Calculated properties

When the (001) YP surface in Fm-3m, #225 (22.4 Å thick film) is calculated with DFT (r2SCAN) (remark: doubtful: it includes the strain energy of another functional's geometry), the surface energy σ is 0.78 J/m^2.
We ran PBE+D3(BJ) on Sb substituting for Se in MoVS3Se in P3m1 (1 in 4) and found that its lattice parameter a is 3.176 Å, its cell parameter along the c axis is 11.91 Å, its average distance from the dopant site to its 3 nearest neighbors is 2.812 Å and its relative change in volume per atom is -0.357 %.
When a neutral missing vanadium atom in ScVSi2S2 in P4mm, #99 (supercell of 24 atoms) is calculated with DFT (PBE), the density of states N(E) averaged over approximately EF ± 0.4 eV is 0.356 states/eV per atom.
We ran r²SCAN+D4 on a 2D form of BiSb3Te6 in Pm, #6 (layer number N = 1) and found that its E_vac − E_CBM is 4.11 eV.